First-principles data

Formula	Space group	Theory	Result
monoclinic AgMn3O8	C2/m, no. 12	HSE06	sizes of the largest moments within atomic spheres (Mn) 2.80 μB; sizes of the largest moments within atomic spheres (Ag) 0.44 μB
ErCo2Ge2	I4/mmm	r²SCAN	nearest neighbours (Co–Ge) 2.31 Å; nearest neighbours (Er–Ge) 3.08 Å
Ba7Ca2Mn3V2O20	R-3m	r2SCAN+U	quadrupole coupling size (V) 2.09 MHz; highest NQR line (V) 0.448 MHz
Eu2BN2Br	R-3m	r²SCAN	net moment 2.33 μB per atom
tetragonal La2MnNi3Sb4	P-4m2, no. 115	r²SCAN	plasma frequency 2.29 eV; rms Fermi velocity 3.44 ×10⁵ m/s; resistivity times mean free path 38.0 ×10⁻¹⁶ Ω m²; lowest plasma frequency 1.60 eV; highest plasma frequency 2.57 eV; resistivity times mean free path along best axis 32.7 ×10⁻¹⁶ Ω m²
SrCuSi	P63/mmc	r²SCAN	unscreened plasma energy of free electrons 4.84 eV; least unscreened plasma energy over polarisations 0.99 eV; lowest plasmon 3.16 eV; width of clear window above plasmon 0.00 eV; plasmonic quality −ε1/ε2 at 633 nm 0.74; sunlight absorbed by an opaque piece 39 %
triclinic C9H20Cl2O4Ti	P-1, no. 2	r2SCAN+rVV10	mean Bader charge (Ti) 2.25 e; mean Bader charge (H) 0.06 e; mean Bader charge (C) 0.26 e; mean Bader charge (O) -1.15 e; mean Bader charge (Cl) -0.64 e
monoclinic Fe2F5·2H2O	C2/c, no. 15	r2SCAN+U	mean Bader basin volume (Fe) 8.3 Å³; mean Bader basin volume (O) 17.2 Å³; mean Bader basin volume (H) 1.9 Å³; mean Bader basin volume (F) 14.3 Å³
Sr2IrZn6	P-3m1	r²SCAN	elastic constant (C11) 83.5 GPa; elastic constant (C12) 24.2 GPa; elastic constant (C13) 50.6 GPa; elastic constant (C33) 98.1 GPa; elastic constant (C44) 32.2 GPa; elastic constant (C14) 15.0 GPa
monoclinic LaAg2F6	C2/m, no. 12	r²SCAN	electrons per atom (filled shells, F 2p) 5.6; band centre from the Fermi level (filled shells, F 2p) -3.66 eV
ScNi5Ge2	Immm	r²SCAN	electrons per atom (filled shells, Sc 3d) 1.9; band centre from the Fermi level (filled shells, Sc 3d) -2.37 eV; electrons per atom (filled shells, Ni 3d) 8.9; band centre from the Fermi level (filled shells, Ni 3d) -2.12 eV; electrons per atom (filled shells, Ge 4s) 1.5; band centre from the Fermi level (filled shells, Ge 4s) -9.82 eV
monoclinic C5H10	P21/c, no. 14	r2SCAN+rVV10	gap slope with pressure 218 meV/GPa; calculated gap slope with log volume -2.16 eV; calculated least direct gap slope with log volume -2.66 eV; hydrostatic bulk modulus 9.9 GPa
KTmS2	R-3m	r²SCAN	energy of formation -2.19 eV per atom
tetragonal HfTiMoPd	P4mm, no. 99	r²SCAN	shear modulus 55.2 GPa; Young's modulus 149 GPa; Poisson ratio 0.35; density 10.5 g/cm³; hydrostatic bulk modulus 167 GPa; universal anisotropy index 0.35
monoclinic Ba3In2Sn2	C2/m, no. 12	r²SCAN	mean interband ε2 from 800 to 2500 nm 14
monoclinic PdPtBr5	C2/m, no. 12	r2SCAN+rVV10	energy of formation -0.28 eV per atom